Relaxed structures from a DFT study of an O vacancy near the interface of amorphous Al2O3 on ZnO(11-20)

They can include metastable forms and reference structures, such as a clean host or a free molecule. Learned potentials proposed many of the starting structures, and made any amorphous part.

A periodic cell (Al50O138Zn64), relaxed in r2SCAN:
252
Lattice="11.2082 0 0 0 10.4233 0 0 0 24.4161" pbc="T T T"
Zn 7.552 2.708 0.265
O 3.955 7.176 0.529
O 9.641 1.742 0.602
Zn 3.835 5.175 0.643
O 7.567 10.067 0.612
Zn 9.556 10.208 0.596
O 7.552 4.613 0.725
Zn 1.864 2.63 0.805
O 1.873 4.643 0.791
O 9.475 7.297 0.847
Zn 2.012 7.945 0.797
Zn 7.642 7.952 0.844
O 2.002 9.845 0.806
Zn 3.752 0.091 0.949
O 3.785 2.095 0.857
Zn 9.305 5.264 0.93
O 6.712 2.102 2.194
Zn 6.723 0.151 2.311
Zn 10.332 2.543 2.255
O 4.724 4.67 2.316
Zn 6.633 5.22 2.265
Zn 4.826 7.824 2.275
O 10.382 9.786 2.347
Zn 1.027 0.003 2.351
O 1.022 1.988 2.399
Zn 4.876 2.705 2.409
O 10.399 4.541 2.376
O 1.125 7.2 2.436
O 6.678 7.217 2.366
Zn 10.48 7.832 2.441
O 4.875 9.812 2.354
Zn 1.023 5.248 2.495
O 3.887 1.987 3.948
O 9.453 1.982 3.921
Zn 7.597 2.645 3.854
O 7.569 4.616 3.934
O 3.898 7.226 3.914
O 7.603 9.808 3.903
Zn 3.889 0.004 3.963
Zn 9.467 0.006 3.956
Zn 2.012 2.594 3.983
O 2.012 4.571 4.021
Zn 9.44 5.189 3.995
Zn 3.858 5.251 3.978
O 9.475 7.169 3.999
Zn 7.612 7.826 3.977
Zn 2.036 7.86 4.035
O 2.017 9.827 3.979
O 6.682 1.978 5.497
Zn 10.405 2.587 5.532
Zn 6.686 10.422 5.533
O 1.061 1.965 5.583
Zn 4.819 2.611 5.566
O 4.795 4.589 5.58
O 10.405 4.564 5.593
Zn 1.059 5.201 5.628
Zn 6.664 5.214 5.556
O 1.077 7.178 5.615
O 6.681 7.189 5.593
Zn 4.818 7.815 5.563
Zn 10.415 7.8 5.605
O 4.823 9.789 5.563
O 10.406 9.778 5.57
Zn 1.062 10.414 5.588
Zn 7.619 2.575 7.116
O 7.619 9.766 7.14
O 9.479 1.938 7.154
O 3.877 1.96 7.165
Zn 2.009 2.59 7.187
O 2.002 4.56 7.218
O 7.614 4.55 7.152
Zn 3.865 5.186 7.218
Zn 9.482 5.171 7.224
O 9.48 7.149 7.214
O 3.886 7.164 7.177
Zn 2.018 7.785 7.235
Zn 7.618 7.794 7.209
O 2.013 9.761 7.18
Zn 3.872 10.405 7.167
Zn 9.483 10.384 7.204
O 6.694 1.93 8.743
O 1.079 1.918 8.792
Zn 10.427 2.54 8.756
Zn 4.834 2.59 8.762
O 10.41 4.514 8.838
O 4.814 4.563 8.835
Zn 6.676 5.17 8.753
O 1.084 7.136 8.847
O 6.692 7.144 8.84
Zn 4.819 7.78 8.796
Zn 10.434 7.763 8.813
O 10.412 9.738 8.821
O 4.823 9.754 8.76
Zn 1.069 10.368 8.795
Zn 6.687 10.371 8.764
Zn 1.083 5.148 8.883
Zn 7.646 2.545 10.322
Zn 2.068 2.615 10.342
O 7.639 4.525 10.341
O 7.651 9.68 10.324
Zn 3.85 10.388 10.347
O 3.93 1.944 10.372
O 9.494 1.853 10.373
O 2.006 4.526 10.436
O 3.914 7.139 10.415
O 9.524 7.095 10.431
Zn 7.652 7.717 10.442
O 2.011 9.704 10.365
Zn 9.537 5.111 10.488
Zn 3.807 5.156 10.462
Zn 2.031 7.716 10.458
Zn 9.516 10.276 10.497
Zn 10.533 2.426 11.893
Zn 6.657 5.132 11.936
O 4.858 9.764 11.92
O 1.178 1.811 11.986
O 6.717 1.796 11.973
Zn 4.836 2.554 12.019
Zn 4.799 7.774 12.048
Zn 6.748 10.199 12.003
O 4.797 4.555 12.127
Zn 10.415 7.635 12.095
O 10.469 9.64 12.143
Zn 1.15 10.225 12.072
O 10.414 4.369 12.178
O 6.657 7.115 12.217
O 1.18 7.275 12.239
O 7.734 4.064 13.132
Zn 0.774 5.386 13.083
O 9.072 6.472 13.157
O 8.032 9.314 13.169
O 2.601 9.502 13.219
O 3.645 1.66 13.311
O 9.294 1.56 13.391
Al 7.673 2.35 13.363
Al 2.075 2.456 13.399
O 2.411 4.215 13.422
O 3.727 6.839 13.43
Al 9.287 4.773 13.54
Al 4.106 10.38 13.511
Al 7.783 7.614 13.553
Al 2.275 7.838 13.592
Al 3.946 5.073 13.706
Al 9.617 9.954 13.835
O 0.703 2.845 14.448
O 5.481 9.991 14.464
O 11.113 0.29 14.575
O 10.014 8.322 14.641
O 6.842 1.915 14.827
Al 10.433 1.979 14.787
O 4.916 4.13 14.859
O 9.538 3.773 14.973
Al 0.007 7.016 15.037
O 1.396 8.158 15.132
O 7.563 7.42 15.325
Al 6.794 0.186 15.382
Al 1.446 4.22 15.453
O 8.585 10.246 15.535
O 2.869 5.509 15.653
Al 1.022 9.896 15.702
O 2.462 0.383 15.82
Al 6.212 3.187 15.915
O 6.877 4.875 16.226
Al 9.068 8.005 16.161
O 2.482 3.053 16.271
Al 3.886 4.095 16.352
Al 6.411 6.575 16.416
O 5.021 7.68 16.358
O 10.079 1.886 16.532
O 10.331 6.763 16.547
Al 9.9 3.65 16.705
O 0.256 4.503 16.726
O 4.77 2.593 16.92
Al 3.198 1.496 16.98
Al 3.495 6.712 16.989
O 6.369 0.044 17.077
Al 9.469 0.252 17.089
O 11.087 9.785 17.187
O 7.332 2.769 17.329
O 4.542 5.32 17.545
O 1.77 6.759 17.699
O 8.757 8.78 17.706
Al 5.047 9.099 17.665
O 3.985 0.049 17.939
Al 7.403 4.598 17.92
Al 0.164 5.947 17.916
O 7.187 6.557 18.037
O 9.177 4.466 18.117
Al 7.022 1.284 18.213
O 3.885 7.864 18.428
O 8.684 0.767 18.612
O 2.207 1.581 18.597
Al 11.098 9.049 18.834
Al 7.628 8.066 18.874
O 2.815 4.15 19.034
Al 4.53 4.512 19.134
O 10.721 7.312 19.098
Al 2.347 7.606 19.137
Al 1.354 3.053 19.194
O 6.175 9.072 19.163
Al 2.856 0.089 19.266
O 6.279 4.152 19.257
O 0.367 4.731 19.278
O 1.634 9.207 19.296
O 10.889 2.373 19.371
Al 9.985 3.953 19.696
O 6.311 1.471 19.921
Al 9.699 1.269 20.093
O 10.395 9.952 20.188
O 8.669 2.792 20.307
Al 6.997 3.127 20.539
O 2.184 6.62 20.51
O 8.198 7.723 20.503
Al 5.762 10.244 20.45
Al 9.849 6.961 20.626
O 3.961 10.267 20.702
Al 2.412 4.803 20.784
O 4.256 4.734 20.884
O 9.536 5.232 20.897
O 1.701 3.105 20.984
O 6.931 4.385 21.823
O 11.062 7.655 21.767
O 6.684 9.656 21.847
O 1.408 0.147 22.026
O 10.154 1.169 21.979
Al 10.893 9.919 21.952
Al 7.142 7.791 22.123
Al 5.359 5.088 22.183
O 5.5 6.847 22.168
Al 1.634 7.123 22.161
Al 1.651 1.949 22.25
Al 3.171 10.113 22.364
Al 8.703 4.943 22.49
O 1.91 5.317 22.456
O 2.968 8.277 22.553
O 3.324 1.58 22.729
O 8.508 6.785 22.792
O 8.827 3.315 23.125
Al 10.135 2.251 23.39
Al 4.611 7.928 23.425
O 10.161 9.232 23.44
O 6.149 1.581 23.632
O 0.689 2.686 23.565
O 4.678 4.175 23.562
O 10.338 5.339 23.608
Al 10.226 7.38 23.56
O 4.544 9.816 23.601
Al 6.386 10.169 23.614
Al 4.575 2.397 23.691
Al 0.876 5.171 23.832
O 6.423 8.256 23.818
O 0.881 7.045 23.935

A periodic cell (Al50O138Zn64, charge +1, net moment 1 μB), relaxed in r2SCAN:
252
Lattice="11.2082 0 0 0 10.4233 0 0 0 24.4161" pbc="T T T"
Zn 7.563 2.695 0.259
O 3.963 7.167 0.526
O 9.64 1.734 0.601
Zn 3.845 5.165 0.638
O 7.575 10.055 0.619
Zn 9.561 10.199 0.598
O 7.565 4.593 0.731
Zn 1.871 2.616 0.804
O 1.884 4.632 0.796
O 9.481 7.281 0.847
Zn 2.023 7.933 0.803
Zn 7.65 7.941 0.85
O 2.013 9.831 0.81
Zn 3.762 0.079 0.946
O 3.791 2.082 0.854
Zn 9.317 5.247 0.919
O 6.712 2.084 2.198
Zn 10.336 2.531 2.25
Zn 6.727 0.136 2.312
O 4.731 4.656 2.315
Zn 6.64 5.204 2.262
Zn 4.831 7.808 2.271
O 10.389 9.771 2.349
Zn 1.033 10.412 2.348
O 1.025 1.974 2.398
Zn 4.88 2.691 2.404
O 10.407 4.527 2.375
O 1.131 7.183 2.442
O 6.683 7.2 2.369
Zn 10.485 7.816 2.438
O 4.88 9.795 2.356
Zn 1.031 5.231 2.496
Zn 7.601 2.629 3.847
O 3.888 1.97 3.947
O 9.457 1.965 3.919
O 7.577 4.599 3.936
O 3.901 7.211 3.918
O 7.608 9.79 3.908
Zn 2.016 2.577 3.975
O 2.018 4.555 4.031
Zn 3.863 5.237 3.968
Zn 9.447 5.174 3.984
O 9.481 7.152 4.002
Zn 2.039 7.844 4.036
Zn 7.617 7.809 3.975
O 2.021 9.81 3.985
Zn 3.893 10.411 3.956
Zn 9.471 10.413 3.95
O 6.684 1.961 5.496
Zn 10.406 2.572 5.519
Zn 6.667 5.2 5.543
Zn 6.69 10.406 5.527
O 1.062 1.951 5.584
Zn 4.824 2.595 5.553
O 10.412 4.549 5.594
O 4.798 4.574 5.581
Zn 1.063 5.188 5.623
O 1.082 7.163 5.631
O 6.683 7.173 5.599
Zn 4.822 7.803 5.556
Zn 10.418 7.786 5.599
O 4.825 9.775 5.567
O 10.409 9.762 5.574
Zn 1.063 10.4 5.58
Zn 7.621 2.56 7.104
O 7.62 9.751 7.145
O 3.878 1.949 7.163
O 9.481 1.925 7.15
Zn 2.014 2.574 7.168
O 2.007 4.549 7.238
O 7.611 4.537 7.153
Zn 3.869 5.185 7.194
Zn 9.476 5.159 7.203
O 9.485 7.135 7.223
O 3.887 7.159 7.186
Zn 2.02 7.783 7.235
Zn 7.622 7.78 7.204
O 2.012 9.756 7.19
Zn 3.875 10.393 7.158
Zn 9.482 10.371 7.195
O 6.693 1.916 8.737
Zn 10.417 2.526 8.744
Zn 4.842 2.574 8.744
Zn 6.66 5.164 8.73
O 1.081 1.931 8.797
O 10.416 4.504 8.834
O 4.792 4.551 8.836
Zn 1.067 5.155 8.839
O 6.69 7.134 8.847
Zn 4.825 7.781 8.792
Zn 10.436 7.76 8.808
O 10.417 9.732 8.825
O 4.819 9.752 8.767
Zn 1.065 10.373 8.786
Zn 6.69 10.358 8.759
O 1.095 7.13 8.879
Zn 7.636 2.526 10.316
Zn 2.08 2.565 10.333
O 7.607 4.51 10.325
O 7.646 9.675 10.333
O 9.487 1.838 10.365
O 3.935 1.958 10.376
Zn 9.481 5.106 10.435
O 3.917 7.133 10.43
O 9.529 7.083 10.437
Zn 7.655 7.716 10.438
Zn 2.06 7.767 10.45
O 2.011 9.727 10.375
Zn 3.868 10.392 10.351
O 1.98 4.543 10.49
Zn 3.861 5.159 10.453
Zn 9.511 10.258 10.493
Zn 10.515 2.387 11.886
Zn 6.644 5.114 11.935
O 4.86 9.751 11.924
O 1.183 1.83 11.992
O 6.715 1.792 11.976
Zn 4.843 2.543 12.034
Zn 6.75 10.193 12.021
O 10.462 4.365 12.117
O 4.776 4.547 12.142
Zn 10.437 7.626 12.087
Zn 4.837 7.766 12.058
O 10.489 9.624 12.144
Zn 1.153 10.237 12.084
Zn 1.116 5.121 12.166
O 6.699 7.087 12.233
O 1.181 7.146 12.277
O 7.789 4.062 13.075
O 9.169 6.477 13.207
O 8.052 9.302 13.159
O 2.598 9.463 13.197
O 3.642 1.639 13.307
O 9.296 1.552 13.382
Al 2.078 2.423 13.435
Al 7.678 2.356 13.358
O 2.386 4.219 13.439
O 3.744 6.834 13.422
Al 9.343 4.762 13.492
Al 4.1 10.358 13.519
Al 7.829 7.601 13.56
Al 2.28 7.802 13.597
Al 3.939 5.078 13.744
Al 9.614 9.972 13.832
O 0.697 2.853 14.438
O 5.494 9.996 14.455
O 11.121 0.304 14.563
O 9.996 8.368 14.669
O 6.846 1.928 14.82
Al 10.432 1.987 14.782
O 9.559 3.778 14.931
O 4.913 4.113 14.861
Al 11.174 7.108 15.104
O 1.396 8.165 15.123
O 7.559 7.43 15.323
Al 6.788 0.202 15.395
Al 1.471 4.218 15.409
O 8.583 10.268 15.546
O 2.878 5.516 15.609
Al 1.025 9.923 15.703
O 2.472 0.407 15.769
Al 6.21 3.183 15.923
O 6.876 4.875 16.217
Al 9.026 8.056 16.184
O 2.475 3.058 16.262
Al 3.886 4.087 16.362
Al 6.411 6.577 16.413
O 5.017 7.679 16.353
O 10.092 1.918 16.525
O 0.252 4.592 16.617
O 10.291 6.811 16.578
Al 9.92 3.689 16.668
O 4.762 2.582 16.915
Al 3.201 1.49 16.976
Al 3.504 6.716 16.992
O 6.362 0.051 17.084
Al 9.479 0.288 17.099
O 11.094 9.805 17.182
O 7.323 2.766 17.326
O 4.536 5.315 17.535
O 1.776 6.772 17.675
O 8.752 8.81 17.733
Al 5.047 9.092 17.678
O 3.958 0.026 17.912
Al 7.411 4.596 17.911
Al 0.166 5.968 17.904
O 7.192 6.567 18.027
O 9.185 4.466 18.087
Al 7.026 1.286 18.224
O 3.895 7.845 18.44
O 8.694 0.789 18.614
O 2.214 1.584 18.587
Al 11.099 9.055 18.836
Al 7.627 8.069 18.886
O 2.833 4.148 19.046
Al 4.544 4.521 19.14
O 10.739 7.315 19.099
Al 2.346 7.598 19.139
Al 1.367 3.054 19.204
O 6.29 4.159 19.249
O 0.365 4.704 19.193
O 6.174 9.076 19.168
Al 2.857 0.088 19.265
O 1.638 9.204 19.288
O 10.906 2.361 19.389
Al 9.994 3.944 19.673
O 6.316 1.474 19.925
Al 9.707 1.269 20.11
O 10.395 9.95 20.188
O 8.676 2.799 20.296
Al 7.007 3.133 20.538
O 2.174 6.598 20.503
O 8.207 7.716 20.503
Al 5.77 10.246 20.462
Al 9.862 6.963 20.63
O 3.968 10.269 20.693
Al 2.454 4.795 20.811
O 4.285 4.732 20.891
O 9.573 5.227 20.882
O 1.708 3.117 20.993
O 6.955 4.391 21.817
O 11.077 7.662 21.765
O 6.696 9.65 21.85
O 1.416 0.144 22.017
O 10.155 1.159 21.982
Al 10.901 9.908 21.953
Al 7.156 7.785 22.128
Al 5.385 5.085 22.196
O 5.513 6.844 22.168
Al 1.646 7.121 22.162
Al 1.661 1.944 22.251
Al 3.18 10.109 22.36
Al 8.731 4.936 22.477
O 1.948 5.32 22.474
O 2.982 8.273 22.54
O 3.335 1.576 22.723
O 8.53 6.778 22.782
O 8.842 3.313 23.12
Al 10.144 2.243 23.391
Al 4.621 7.921 23.423
O 10.17 9.225 23.444
O 6.161 1.571 23.633
O 0.698 2.671 23.567
O 4.698 4.165 23.564
O 10.358 5.332 23.602
Al 10.237 7.375 23.563
O 4.554 9.808 23.598
Al 6.398 10.161 23.618
Al 4.587 2.387 23.691
Al 0.894 5.171 23.837
O 6.435 8.247 23.82
O 0.891 7.042 23.936

A periodic cell (Al50O138Zn64, charge +2), relaxed in r2SCAN:
252
Lattice="11.2082 0 0 0 10.4233 0 0 0 24.4161" pbc="T T T"
Zn 7.501 2.715 0.225
O 7.601 4.804 0.371
O 3.908 7.195 0.529
O 7.558 10.106 0.547
O 9.758 1.787 0.64
Zn 3.791 5.2 0.592
O 1.851 4.636 0.745
Zn 9.558 10.27 0.662
O 3.781 2.107 0.828
Zn 1.871 2.65 0.784
Zn 1.968 7.946 0.785
Zn 7.636 8.019 0.8
O 1.983 9.847 0.795
Zn 3.728 0.102 0.938
O 9.457 7.323 0.891
Zn 9.335 5.311 1.057
O 6.784 2.171 2.098
Zn 6.688 5.266 2.069
O 4.799 4.685 2.197
Zn 4.844 7.852 2.235
Zn 6.753 0.191 2.277
Zn 10.395 2.55 2.313
Zn 4.912 2.72 2.348
O 6.7 7.241 2.319
O 4.91 9.844 2.309
Zn 1.049 0.004 2.363
O 1.077 1.99 2.384
O 10.427 4.547 2.421
O 1.124 7.214 2.45
O 10.395 9.813 2.393
Zn 1.058 5.267 2.462
Zn 10.49 7.865 2.478
Zn 7.652 2.669 3.811
O 7.608 4.644 3.773
Zn 3.947 0.004 3.948
O 3.967 1.99 3.898
Zn 2.09 2.597 3.95
Zn 3.941 5.257 3.88
O 3.947 7.232 3.884
Zn 7.638 7.843 3.934
O 7.628 9.834 3.868
Zn 9.496 0.016 4.014
O 9.495 1.993 3.959
O 2.091 4.577 3.959
Zn 9.477 5.208 4.04
O 9.5 7.184 4.035
Zn 2.084 7.861 4.023
O 2.073 9.828 3.974
O 1.135 1.962 5.545
O 6.77 1.982 5.463
Zn 4.904 2.607 5.51
O 4.884 4.585 5.475
Zn 6.75 5.211 5.457
Zn 4.882 7.813 5.524
O 4.89 9.786 5.546
Zn 6.754 10.421 5.539
Zn 10.477 2.581 5.561
O 10.48 4.562 5.596
Zn 1.137 5.198 5.562
O 1.136 7.173 5.616
O 6.744 7.185 5.569
Zn 10.473 7.801 5.628
O 10.463 9.78 5.611
Zn 1.123 10.41 5.584
O 3.975 1.943 7.112
Zn 2.107 2.571 7.126
Zn 7.721 2.562 7.085
O 7.7 4.543 7.067
Zn 3.966 5.188 7.097
O 9.579 1.929 7.2
O 2.105 4.549 7.152
Zn 9.563 5.16 7.231
O 3.96 7.164 7.159
Zn 2.091 7.785 7.216
Zn 7.693 7.777 7.178
O 2.085 9.757 7.184
O 7.689 9.754 7.154
Zn 3.955 10.387 7.162
O 9.559 7.141 7.255
Zn 9.556 10.374 7.261
O 1.182 1.909 8.74
O 6.835 1.902 8.738
Zn 4.986 2.561 8.668
O 4.937 4.539 8.695
Zn 6.81 5.146 8.703
Zn 1.14 5.162 8.733
Zn 10.517 2.505 8.823
O 10.507 4.493 8.845
O 6.787 7.123 8.837
Zn 4.922 7.773 8.756
O 4.912 9.743 8.77
Zn 6.791 10.342 8.805
Zn 1.134 10.358 8.783
O 1.159 7.136 8.857
Zn 10.495 7.763 8.859
O 10.474 9.738 8.911
Zn 2.218 2.589 10.235
O 4.068 1.945 10.284
Zn 7.807 2.466 10.325
O 7.78 4.455 10.277
O 2.101 4.57 10.339
Zn 3.98 5.157 10.265
O 4.004 7.133 10.403
Zn 2.136 7.722 10.428
Zn 7.762 7.717 10.418
O 2.111 9.68 10.37
O 7.696 9.679 10.431
Zn 3.964 10.392 10.357
O 9.668 1.836 10.496
Zn 9.636 5.081 10.501
O 9.625 7.069 10.5
Zn 9.58 10.257 10.619
O 1.392 1.848 11.868
Zn 5 2.506 11.914
O 5.012 4.541 11.88
Zn 6.893 5.059 11.901
Zn 1.175 10.311 11.94
O 6.866 1.753 12.005
Zn 1.221 5.1 12.034
Zn 4.928 7.818 12.004
O 4.829 9.784 12.021
Zn 10.711 2.395 12.084
O 10.59 4.399 12.207
O 6.768 7.039 12.179
Zn 10.5 7.588 12.202
Zn 6.794 10.133 12.173
O 1.242 7.116 12.318
O 10.597 9.58 12.267
O 7.983 4.04 13.14
O 2.611 4.315 13.132
O 8.193 9.173 13.226
O 3.784 1.771 13.256
Al 2.21 2.61 13.345
Al 4.134 5.139 13.323
O 9.299 6.447 13.314
Al 7.849 2.326 13.368
O 3.812 6.896 13.385
O 2.519 9.533 13.376
O 9.441 1.521 13.488
Al 7.874 7.476 13.519
Al 2.293 7.731 13.621
Al 4.137 0.081 13.673
Al 9.517 4.73 13.67
Al 9.726 9.856 14.014
O 0.755 2.725 14.218
O 5.638 10.044 14.412
O 0.08 0.212 14.682
O 5.075 4.611 14.677
O 6.966 1.965 14.833
Al 10.615 1.938 14.892
Al 1.66 10.002 14.948
O 10.145 8.34 15.038
O 9.714 3.751 15.166
O 7.523 7.167 15.233
O 1.642 8.199 15.28
Al 6.899 0.236 15.39
O 3.004 0.518 15.461
O 8.634 10.343 15.513
O 2.802 5.685 15.933
Al 4.114 4.191 16.033
Al 6.562 3.094 16.081
O 2.657 3.172 16.18
Al 8.93 7.676 16.172
O 7.058 4.756 16.331
Al 0.214 7.842 16.342
Al 6.391 6.407 16.401
O 5.22 7.801 16.352
O 10.219 1.694 16.639
O 4.949 2.715 16.747
O 10.175 6.554 16.726
Al 3.773 6.863 16.823
Al 3.353 1.598 16.875
Al 9.826 3.404 16.931
Al 1.841 4.556 16.904
Al 9.505 0.007 17.102
O 6.376 0.181 17.074
O 0.238 4.169 17.314
O 7.679 2.717 17.449
O 4.752 5.418 17.384
O 10.964 9.337 17.391
O 8.47 8.698 17.533
Al 5.098 9.242 17.569
O 1.171 6.874 17.738
O 3.938 0.111 17.867
Al 7.479 4.664 18.08
O 7.17 6.486 18.052
O 3.651 7.93 18.184
Al 7.173 1.23 18.305
Al 10.857 5.836 18.275
O 2.155 1.632 18.409
O 9.263 4.541 18.358
O 2.65 4.343 18.587
O 8.76 0.573 18.67
Al 7.523 8.029 18.861
Al 4.473 4.572 18.968
Al 2.184 7.628 19.013
Al 1.202 2.998 19.123
Al 10.976 8.9 19.125
O 6.052 9.058 19.106
Al 2.762 0.127 19.186
O 6.2 4.078 19.21
O 1.546 9.234 19.349
O 10.31 7.243 19.35
O 10.803 2.355 19.511
O 0.34 4.759 19.71
O 6.267 1.426 19.884
Al 9.899 3.895 20.013
Al 9.636 1.189 20.195
O 8.546 2.683 20.331
O 2.092 6.714 20.433
O 10.306 9.9 20.375
Al 5.655 10.23 20.421
O 7.927 7.688 20.527
Al 6.882 3.082 20.584
Al 2.108 4.894 20.638
O 3.859 10.295 20.632
O 4.039 4.809 20.652
O 1.88 3.047 20.787
Al 9.518 6.91 20.968
O 9.296 5.142 21.118
O 6.703 4.325 21.834
O 10.966 7.615 21.848
O 6.568 9.665 21.82
O 1.363 0.22 22.033
O 10.12 1.194 22.048
Al 5.126 5.09 22.041
Al 1.539 7.131 22.147
Al 6.995 7.804 22.128
Al 10.878 9.974 22.09
Al 1.667 2.027 22.173
O 5.366 6.843 22.155
O 1.75 5.314 22.34
Al 3.104 10.131 22.338
O 2.872 8.294 22.54
O 3.296 1.594 22.693
O 8.506 6.892 22.749
Al 8.49 4.924 22.811
O 8.7 3.202 23.104
Al 10.123 2.307 23.418
O 0.675 2.862 23.438
O 4.481 4.194 23.442
Al 4.516 7.943 23.419
O 6.086 1.601 23.591
Al 4.524 2.423 23.646
Al 10.253 7.406 23.642
O 10.226 9.256 23.564
O 4.477 9.825 23.566
Al 6.318 10.194 23.585
O 10.245 5.296 23.686
Al 0.8 5.063 23.774
O 6.346 8.265 23.808
O 0.858 6.975 23.957
